Calculated properties

formula, system, theory, remark, ¹⁷O NMR quadrupolar coupling parameter C_Q [MHz]
a-InGaZnO4, "O atom (bonded to 2 In and 1 Ga; 3.63 Å from the defect) at an O vacancy holding one H (charge +1; as H on metal; the missing O was bonded to 2 In and 2 Zn; nearest metals Zn at 1.9 Å, In at 2.0 Å, In at 2.4 Å, Zn at 2.5 Å and Zn at 3.8 Å)", LAK on r²SCAN geometries, such values missed their lab check; a learned potential made the glass, 3.91